A neutral vacancy on the Si sublattice in stishovite (SiO₂) (24-atom supercell at -3.6% (001) epitaxial strain) was studied in PBE (remark: doubtful: the moment doesn't fit the electron count, so bands are partly filled on this k-mesh), where its total magnetization of the cell equals 3.355 μ_B and its maximum site-projected spin moment equals 0.508 μ_B.